Computed values

PBE predicts that Pb₂HfTiO₆ (space group Pmm2, #25) (+1.2% isotropic strain within the (100) plane) (remark: doubtful) has an electron effective mass m* of 1.27 m0.